With PET-OMAD-S (machine-learned potential), we obtain for Ga2AsPS6Se2 (P1) an elastic Debye temperature of 230.5 K.

With PBEsol, we obtain for SrAgAsO$_{4}$ (Cmcm) an elastic Debye temperature of 293.3 K.

Calculations on CaIn4Bi2 (C2/m) with r2SCAN yield an elastic Debye temperature of 137.5 K.

Calculations on W$_{2}$GeP (P4mm) with HSEsol yield an elastic Debye temperature of 494.1 K.

Calculations on Hf$_{3}$ZrCN$_{3}$ (Pmmm) with HSE06 yield an elastic Debye temperature of 573.2 K.

Calculations on PbGeSiN$_{4}$ (Imma) with PBEsol yield an elastic Debye temperature of 600.3 K.

With r2SCAN, we obtain for SrCaS$_{2}$ (R-3m) an elastic Debye temperature of 392.2 K.

Calculations on BaMgAu$_{2}$ (R-3m) with AM05 yield an elastic Debye temperature of 193.0 K.